Computed values

Crystal & Symmetry & Case & Functional & Remark & Surface energy [J/m2] \\
\hline
(110) monoclinic InSi4P surface & C2 & - & DFT (r2SCAN) & may be polar & 0.66 \\
Pb3GeO4 & I-43m & (111) surface & DFT (r2SCAN) & perhaps lowered by a distortion & 0.12 \\